Simulation summary

Formula & Symmetry & Method & Remark & Result \\
\hline
MnAg7AuCu2 & Cm & DFT-PBEsol & - & mean distance from Au to its 12 nearest neighbours 2.830 Å; mean distance from Ag to its 12 nearest neighbours 2.807 Å \\
TiCu7Au2 & C2/m & DFT (r2SCAN) & - & mean distance from Au to its 12 nearest neighbours 2.665 Å; mean distance from Cu to its 12 nearest neighbours 2.654 Å \\
Cu4Au4In & Cm & DFT-PBEsol & - & mean distance from Au to its 12 nearest neighbours 2.797 Å; mean distance from Cu to its 12 nearest neighbours 2.757 Å \\
Ag12CuAu & Cmmm & DFT (r2SCAN) & - & mean distance from Au to its 12 nearest neighbours 2.843 Å \\
Pd4AgAu2 & C2/c & DFT (r2SCAN) & - & mean distance from Au to its 12 nearest neighbours 2.832 Å; mean distance from Ag to its 12 nearest neighbours 2.830 Å \\
Ir10CoAu & C2/m & DFT (r2SCAN) & - & mean distance from Au to its 12 nearest neighbours 2.750 Å; mean distance from Co to its 12 nearest neighbours 2.716 Å \\
TiRh6Au2 & Immm & DFT (r2SCAN) & - & mean distance from Au to its 12 nearest neighbours 2.778 Å \\
TiAuCu2 & Fm-3m & DFT (r2SCAN) & doubtful & mean distance from Au to its 12 nearest neighbours 2.761 Å \\